{"formula": "a-SiO₂ surface, OH coverage 4.1 nm⁻²", "case": "reaction O-H* + O-HfCl3* → (O)2HfCl2* + HCl (later ligand exchange; following O-H* + HfCl4 → O-HfCl3* + HCl; the grafted Hf is bonded to one O and one OH of the surface), 1.45 nm² simulation cell", "xc": "rev-vdW-DF2//r2SCAN+rVV10", "remark": "r2SCAN+rVV10 missed its lab check on barriers; a higher saddle may lie on the way; one patch of a glass that a learned potential made", "activation energy [eV]": 0.47, "ΔE‡_rev (adsorbed products) [eV]": 0.08, "overall energy barrier including desorption (largest rise from any state to a later one) [eV]": 0.68}
{"formula": "amorphous InGaZnO4 of low density (5.24 g/cm³)", "case": "O atom (bonded to 1 In, 1 Ga and 1 Zn; 3.96 Å from the defect) at an O vacancy holding one H (charge +1; as H on metal; the missing O was bonded to 1 In, 1 Ga and 1 Zn; nearest metals Zn at 1.8 Å, In at 2.0 Å, Ga at 2.8 Å, Zn at 3.0 Å and Zn at 3.3 Å)", "xc": "r2SCAN", "remark": "not checked against measurements; a learned potential made the glass; the structure isn't a minimum in HSE06; without the cell's charged background, about 0.2 eV higher per unit of positive charge; with the core hole its sign may differ", "initial-state contribution to the O 1s binding energy shift from the average over O atoms in the defect-free film [eV]": -0.11, "initial-state O 1s core-level shift (CLS) from the same atom's binding energy in the pristine structure [eV]": 0.00}